Simulation summary

Compound & Space group & System & Theory & Remark & Result \\
\hline
amorphous mixed oxide of indium, gallium and zinc in the atomic proportions 1:1:4 & - & O atom (bonded to 1 In, 1 Ga and 1 Zn; 2.87 Å from the defect) at interstitial H (charge -1; as a hydroxyl; nearest metals Zn at 2.2 Å, Zn at 2.3 Å, In at 2.5 Å, Zn at 2.7 Å and Zn at 2.9 Å) & r²SCAN & such values missed their lab check; a learned potential made the glass; metals trap two of the electrons, and in HSE06 such forms are almost never as stable as charge +1; includes a lasting rearrangement of the glass & C_Q(¹⁷O) 4.73 MHz; asymmetry parameter η of the electric field gradient tensor 0.13 \\
pentatitanium trisilicide (Ti5Si3) & P63/mcm & Na diffusion by exchange with a vacancy, occupying the Ti lattice site, associated with a missing Ti atom & optB86b-vdW on r2SCAN geometries & the same calculation in r2SCAN missed its lab check & activation energy for diffusion with a frozen-in vacancy concentration 2.53 eV \\
Zn_Mo in Mo3Si(110) (Si-terminated, site depth 2.4 Å) & - & - & RPBE on rescaled rev-vdW-DF2 geometries & the same calculation in rev-vdW-DF2 missed its lab check on pure metals & energy to replace one molybdenum atom with zinc using the elemental solids as reservoirs 1.49 eV; solute segregation energy (zero at the corresponding site 4.1 Å deep, negative where this site is more stable) -0.18 eV \\
gas-phase dissociation AlH(nPr) → AlH + nPr & - & - & r2SCAN-D4//ωB97X-D3(BJ) & not checked against measurements & bond dissociation energy D_0 1.87 eV \\
α-cristobalite SiO2(101) with 4.9 single silanols per nm² & - & reaction O-Sn(NMe2)3* + OH → O-Sn(NMe2)2(OH)* + NMe2 (ligand's substitution by a radical; following O-H* + Sn(NMe2)4 → O-Sn(NMe2)3* + HNMe2; the grafted Sn is bonded to one O of the surface), 1.63 nm² cell & ωB97M-V//r2SCAN+rVV10 with a CCSD(T) cluster correction & not checked against measurements; an electron probably moves on adsorption; the saddle may be that of another motion; the surface has already gained unpaired spins & surface reaction barrier from the adsorbed reactant, E_act 0.28 eV; max(Ej − Ei) over all states i and later states j of the reaction path, including the desorbed state 0.77 eV \\
the reaction Al(CH3CH(CH2)CH3)3Cl* → Al(CH3CH(CH2)CH3)3* + Cl* on Al/Ir-terminated IrAl(110) & - & - & harmonic transition-state theory on r2SCAN+rVV10//rev-vdW-DF2 & the same calculation in rev-vdW-DF2 missed its lab check on barriers; the barrier may be far too high, as the path may not begin at the reactant's lowest pose; only an estimate, as no saddle converged & log10 of the reverse rate constant in s⁻¹ at 300 °C, per site at unit coverages 3.8 \\
Si(001)-(2×1):H surface (termination intact outside the sites involved) & - & band of the twist of GeH2 bonded to two Si (mixed with the wag of GeH2 bonded to two Si; one mode per cell) at the reacting site before the step Cl* + H* → HCl(g) (with one atom from each of two neighbouring top atoms that aren't dimerised (GeH-Cl and GeH-H); each site atom also has an outer H), 2.4 nm² per periodic cell & PBEsol & - & vibrational frequency in the harmonic approximation 561 cm⁻¹ \\
free pair of neutral helium and titanium atoms & - & lowest-energy spin-unrestricted solution found & scalar-relativistic r2SCAN & - & spin-squared expectation value ⟨S²⟩ at 0.25 Å 6.00; spin-squared expectation value ⟨S²⟩ at 0.3 Å 6.00; spin-squared expectation value ⟨S²⟩ at 0.35 Å 6.00; spin-squared expectation value ⟨S²⟩ at 0.4 Å 2.01; spin-squared expectation value ⟨S²⟩ at 0.45 Å 2.01; spin-squared expectation value ⟨S²⟩ at 0.5 Å 2.01 \\
amorphous mixed oxide of indium, gallium and zinc in the atomic proportions 2:1:3 & - & O atom (bonded to 1 In, 1 Ga and 1 Zn; 3.29 Å from the defect) at an O vacancy (charge 0; the missing O was bonded to 2 In, 1 Ga and 1 Zn; nearest metals Ga at 1.7 Å, In at 2.1 Å, In at 2.4 Å, Zn at 2.7 Å and Zn at 2.9 Å) & r²SCAN & such values missed their lab check; a learned potential made the glass; it may ionize in a larger cell; the sign means little, as η is near 1 & C_Q(¹⁷O) -3.92 MHz; asymmetry parameter η of the electric field gradient tensor 0.97 \\
Ti-site-substituted SrTiO3 in the perovskite structure (2 Zr per 8 f.u.) & - & one quasi-random cell, stress-free, space group Cmc21, pseudocubic axes a ≤ b ≤ c, single domain at 0 K and fixed strain & LDA & the same calculation in r2SCAN+rVV10 missed its lab check; a very soft mode makes the permittivity uncertain along one axis; functionals disagree over twofold along one direction; the cell is polar, so this may be a frozen ferroelectric's response; its symmetry isn't settled; omits the quantum motion that keeps real SrTiO3 non-polar & minimum principal static relative permittivity 59.2; second-largest principal static dielectric constant 230; lower bound on the highest principal static permittivity 960 \\
YCo2Si2 & I4/mmm & r2SCAN-relaxed structure & r2SCAN + Boltzmann transport with a constant relaxation time & this method missed its lab check on Hall coefficients for a constant mean free path; a component's sign depends on the scattering that is assumed & initial slope dρ_H/dB of the ordinary Hall resistivity for B ∥ a at 295 K (negative if electron-like) 4.95 ×10⁻¹⁰ m³/C; low-field ordinary Hall coefficient RH at 295 K for B ∥ c 3.83 ×10⁻¹⁰ m³/C; direction-averaged initial slope dρ_H/dB of the ordinary Hall resistivity at 295 K (negative if electron-like) 4.58 ×10⁻¹⁰ m³/C \\
gaseous AlMe2(NEt2)⁺ & - & doublet, cation of: (diethylamido)dimethylaluminium & ωB97X-D3(BJ) & - & q_Hirshfeld(Al) 0.61 e; Hirshfeld group charge of each methyl ligand -0.10 e; NEt2 ligand charge (Hirshfeld) 0.60 e; Hirshfeld spin on Al 0.03; Hirshfeld spin population on each methyl ligand 0.02; spin population on the NEt₂ group from Hirshfeld partitioning 0.93 \\
clean W(110) surface versus an a-SiO2 surface with 4.1 OH groups per nm² & - & initial uptake of trimethylaluminium after the inhibitor bis(dimethylamino)dimethylsilane (100 Pa; a layer with a one-molecule gap in each cell wherever it stays), 10 Pa precursor partial pressure & transition-state theory on optB88-vdW//r2SCAN+rVV10 (no better than guessing on published processes) & r2SCAN+rVV10 missed its lab check on sticking probabilities; first steps on ideal surfaces, not a film's selectivity; one patch of a glass that a learned potential made; the limits are for a further step that takes 1 s or no time; the slab has a lower form; this approach missed its lab check on selectivity; uptake on SiO2 may be too high; uptake on W(110) may be too high & lower bound on log10(r_uptake on W(110) / r_uptake on SiO2) at 350 °C -1.6; upper bound of log_10(r_W(110)/r_SiO2), r = uptake rate, at 350 °C 1.0 \\
the first transition state in the aqueous cleavage of the Sn-O bond of Sn(CH3)(OH)2-OSn(OH)2CH3 (a cluster model of a tin-oxo resist) by HF2⁻ & - & 3 further explicit waters, etchant at 1 mol/L, a path on which the metal first binds the new group; at this point: Sn-F forms and H transfer & ωB97M-V/SMD//B3LYP-D4 & - & Wiberg bond order between the central Sn and the leaving O 0.66; IAO charge on the central Sn atom 1.84 e; IAO atomic charge on the departing O atom -1.01 e; Sn-F WBO (bond being formed) 0.09 \\
Sc-doped layered hexagonal GaN (41.7% of cation sites, layers held flat) & - & epitaxial constraint: wurtzite-phase (0001), biaxial strain -2%, single quasirandom configuration, Ga28Sc20N48 & r2SCAN+rVV10 & - & crystal volume per cation-sublattice site 22.86 Å3; c/a lattice parameter ratio 1.515; σ∥ (mean in-plane stress, tensile positive) -31.2 GPa \\
amorphous InGaZnO4 generated with a cooling rate of 270 K/ps & - & O atom (bonded to 2 In and 1 Zn; to 2 In and 2 Zn without the defect; 2.90 Å from the defect) at interstitial H (charge +1; as a hydroxyl; nearest metals In at 2.7 Å, Zn at 2.8 Å, In at 2.8 Å, In at 3.1 Å and In at 3.1 Å) & r²SCAN & such values missed their lab check; a learned potential made the glass; includes a lasting rearrangement of the glass & C_Q(¹⁷O) 3.59 MHz; asymmetry parameter η of the electric field gradient tensor 0.11 \\
free pair of neutral nitrogen and tellurium atoms & - & lowest-energy state found, zero impact parameter, as a function of c.m. collision energy & scalar-relativistic PBE0 & not checked against measurements & classical turning point at 1 eV 1.500 angstrom; classical turning point at 3 eV 1.443 angstrom; classical turning point at 10 eV 1.321 angstrom; classical turning point at 30 eV 1.152 angstrom; classical turning point at 100 eV 0.908 angstrom; classical turning point at 300 eV 0.671 angstrom \\
amorphous Ga2O3 & - & O atom (bonded to 4 Ga; 2.94 Å from the defect) at interstitial H (charge +1; as a hydroxyl; nearest metals Ga at 2.5 Å, Ga at 2.7 Å, Ga at 2.8 Å, Ga at 2.8 Å and Ga at 2.8 Å) & HSE06 on r2SCAN geometries & such values missed their lab check; a learned potential made the glass & C_Q(¹⁷O) -0.98 MHz \\
unsupported (010) nanosheet comprising 7 cationic layers of m-ZrO2 (P21/c) & - & before adsorption & r2SCAN on r2SCAN+rVV10 geometries & not checked against measurements & surface energy γ (mean of both faces) 1.42 J m⁻²; total energy relative to the bulk m-phase (P21/c) 339.1 meV per cation; absolute vacuum-level difference between the two surfaces 0.00 eV \\
disilicon dinitride oxide (Si2ON2) & Cmc21 & substitutional Sr on the Si site & HSE06 & the host's gap may be too narrow & ε(+2/-1) − Ev 1.33 eV; Ec − ε(+2/-1) 5.26 eV; ε(-1/-2) − Ev 2.87 eV; Ec − ε(-1/-2) 3.73 eV \\
β-silicon nitride & P63/m & substitutional Al on the Si site paired with substitutional C on the N site, charge +1, spin 1/2, on the N site with 3 Si at a mean 1.73 Å, about C1 symmetry, nucleus: Al with 3 N at 1.78 to 1.79 Å and 1 C at 2.26 Å, part of the defect, 2.26 Å from the atom with the most spin & r2SCAN on HSE06 geometries & - & ²⁷Al quadrupolar coupling constant 21.1 MHz; spin density integrated over the atom's Voronoi cell 0.060 electrons \\
gaseous GaH2(SiH3) & - & - & PBE0-D3(BJ) & - & d(Ga-H), centre to ligand 1.558 angstrom; d(Ga-Si), centre to ligand 2.401 angstrom; intrinsic atomic orbital charge on the central Ga 0.37 e; QTAIM charge on the central Ga 0.89 e \\
unsupported 8-cation-layer Hf0.5Zr0.5O2 (001) slab cleaved from the centrosymmetric orthorhombic Pbcn phase & - & indices in the a, b, c = 5.0, 5.7, 5.2 Å setting, Hf/Zr alternating plane by plane, adsorbate-free & one-shot HSE06 on r2SCAN+rVV10 orbitals and geometries & not checked against measurements & surface energy γ (mean of both faces) 1.59 J m⁻²; total energy relative to the bulk m-phase (P21/c) 431.5 meV per cation; parent-crystal ΔE vs. bulk monoclinic (P21/c) 82.6 meV per cation \\
monoclinic hafnia & - & substitutional N on the O site paired with substitutional N on the O site, charge +1, spin 1/2, on the O site with 3 Hf at a mean 2.08 Å and the O site with 3 Hf at a mean 2.08 Å, about C1 symmetry, nucleus: N with 1 N at 1.36 Å and 3 Hf at 2.19 to 2.20 Å, part of the defect, 1.36 Å from the atom with the most spin & DD-PBE0 on HSE06 geometries & - & ¹⁴N Fermi contact hyperfine constant 3.24 MHz; b(¹⁴N) in A∥ = a + 2b 12.8 MHz; spin density integrated over the atom's Voronoi cell 0.242 electrons \\